Compound & Symmetry & Theory & Result & experiment \\
\hline
54R-ZnS & R3m & r²SCAN & electron DOS mass m$_{de}$ 0.20 m0; effective DOS N$_{c}$ (T = 300 K) 2.3e+18 per cm³; ΔE to next CB 0.01 eV; m$_{h}$ 1.4 m0; valence band DOS mass 2.0 m0; effective valence band density of states (300 K) 7.2e+19 per cm³ & ZnS (phase not stated): hole mass 0.59 m_e \\
L12 CoNi$_{3}$ & Pm$\bar{3}$m & r²SCAN & elastic shear modulus 92.0 GPa; elastic modulus (E) 241 GPa; Poisson coefficient 0.31; density ρ 9.16 g/cm³; K 213 GPa; elastic anisotropy index Aᵁ 0.66 & - \\
V3CP & Pnma & r²SCAN & V–C nearest-neighbor distance 1.95 Å; V–P nearest-neighbor distance 2.40 Å & - \\
Sr4PBr5 & C2/m & r2SCAN with spin–orbit coupling & spin splitting of the valence band 0.00 meV; VB spin-splitting coefficient α 0.00 eV Å; CB spin splitting 0.00 meV; spin-splitting strength α in the conduction band 0.00 eV Å & - \\
TlVO2(SO4)·3H2O & P21 & r²SCAN & H–O nearest-neighbor distance 0.97 Å; S–O nearest-neighbor distance 1.45 Å; V–O nearest-neighbor distance 1.61 Å; Tl–O nearest-neighbor distance 2.89 Å & - \\
intermetallic NiAgIn & Cmcm & r²SCAN & elastic shear modulus 34.8 GPa; elastic modulus (E) 94.8 GPa; Poisson coefficient 0.36; density ρ 9.72 g/cm³; K 111 GPa; elastic anisotropy index Aᵁ 0.77 & - \\
C14H14Fe2O8Se & P-1 & r2SCAN+rVV10 & H–C nearest-neighbor distance 1.09 Å; C–O nearest-neighbor distance 1.14 Å; nearest-neighbour spacing d(C–C) 1.51 Å; Fe–C nearest-neighbor distance 1.74 Å; C–Se nearest-neighbor distance 1.97 Å & - \\
K$_{7}$CaY$_{2}$B$_{15}$O$_{30}$ & R32 & r²SCAN & electron band mass 0.65 m0 & - \\
palladium scandium oxide Pd$_{6}$ScO$_{8}$ & Fm$\bar{3}$m & r²SCAN & incompressibility 163 GPa & - \\
Zr$_{2}$NiGeSi & C2/m & r²SCAN & ε″ (interband, 0.5 eV) 43; ε″ (interband, 0.75 eV) 29; ε″ (interband, 1 eV) 24; ε″ (interband, 1.25 eV) 23; ε″ (interband, 1.5 eV) 22; ε″ (interband, 2 eV) 21 & - \\
intermetallic Sc$_{4}$Pd$_{2}$Ga & R$\bar{3}$m & r²SCAN & Fermi-level DOS projected onto Sc 3d orbitals (per eV per Sc atom) 1.07; Fermi-level DOS projected onto Pd 4d orbitals (per eV per Pd atom) 0.19; Fermi-level DOS projected onto Ga 4s orbitals (per eV per Ga atom) 0.051; Fermi-level DOS projected onto Ga 4p orbitals (per eV per Ga atom) 0.26 & - \\
barium indium zirconium selenide Ba$_{2}$InZrSe$_{5}$ & Cmc2$_{1}$ & r2SCAN+rVV10 & In–Se nearest-neighbor distance 2.52 Å; Zr–Se nearest-neighbor distance 2.60 Å; Ba–Se nearest-neighbor distance 3.23 Å & - \\
barium cerium oxide Ba$_{3}$Ce$_{2}$O$_{6}$ & C2/m & r2SCAN+U & calculated band gap E$_{g}$ 0.71 eV & - \\
intermetallic Mg$_{2}$RhGa$_{8}$ & P4/mmm & r²SCAN & optical absorption per unit volume of a small spherical particle in water between 400 and 700 nm 7.4 μm²/μm³; optical absorption per unit volume of a small spherical particle in water between 700 and 1350 nm 2.2 μm²/μm³ & - \\
copper titanium sulfide CuTi$_{5}$S$_{10}$ & P$\bar{1}$ & r²SCAN & elastic stiffness constant C$_{24}$ 6.2 GPa; elastic stiffness constant C$_{25}$ -3.7 GPa; elastic stiffness constant C$_{26}$ -3.0 GPa; elastic stiffness constant C$_{34}$ 32.3 GPa; elastic stiffness constant C$_{35}$ 6.7 GPa; elastic stiffness constant C$_{36}$ -1.1 GPa & - \\
K3CrW2O9 & P-3m1 & HSE06 & largest magnitude of the magnetisation integrated over one Cr-centred atomic sphere 2.42 μ_B & - \\